{"formula": "HfTa₂W₃", "sg": "Cmm2, orthorhombic", "xc": "PBEsol", "longitudinal wave velocity of the polycrystalline aggregate [km s⁻¹]": 4.346, "shear sound speed (polycrystalline) [km s⁻¹]": 2.143, "θD from the mean sound velocity [K]": 278.5}
{"formula": "BaEuIr₂Ge₆", "sg": "Amm2, orthorhombic", "xc": "PBEsol", "longitudinal wave velocity of the polycrystalline aggregate [km s⁻¹]": 4.211, "shear sound speed (polycrystalline) [km s⁻¹]": 2.299, "θD from the mean sound velocity [K]": 281.2}
{"formula": "Mg₂Co₃In", "sg": "Cmmm, orthorhombic", "xc": "PBEsol", "longitudinal wave velocity of the polycrystalline aggregate [km s⁻¹]": 5.419, "shear sound speed (polycrystalline) [km s⁻¹]": 3.018, "θD from the mean sound velocity [K]": 418.2}
{"formula": "K₄H₂SeSI₂", "sg": "Pm, monoclinic", "xc": "PBEsol", "longitudinal wave velocity of the polycrystalline aggregate [km s⁻¹]": 2.706, "shear sound speed (polycrystalline) [km s⁻¹]": 1.421, "θD from the mean sound velocity [K]": 150.3}
{"formula": "LaCu₂Pt₃", "sg": "Cmmm, orthorhombic", "xc": "PBEsol", "longitudinal wave velocity of the polycrystalline aggregate [km s⁻¹]": 4.227, "shear sound speed (polycrystalline) [km s⁻¹]": 2.101, "θD from the mean sound velocity [K]": 273.2}
{"formula": "Mo₃Co", "sg": "Pm3̄n, cubic", "xc": "r2SCAN", "remark": "doubtful", "longitudinal wave velocity of the polycrystalline aggregate [km s⁻¹]": 6.372, "shear sound speed (polycrystalline) [km s⁻¹]": 3.372, "θD from the mean sound velocity [K]": 460.3}
{"formula": "Zr₂Nb₂CoIrSi₄", "sg": "C222, orthorhombic", "xc": "PBEsol", "longitudinal wave velocity of the polycrystalline aggregate [km s⁻¹]": 5.583, "shear sound speed (polycrystalline) [km s⁻¹]": 2.457, "θD from the mean sound velocity [K]": 328.3}
{"formula": "antiperovskite Ca3SnO", "sg": "Pm-3m", "xc": "PET-OMAD-S (machine-learned potential)", "longitudinal wave velocity of the polycrystalline aggregate [km s⁻¹]": 5.574, "shear sound speed (polycrystalline) [km s⁻¹]": 3.442, "θD from the mean sound velocity [K]": 404.9}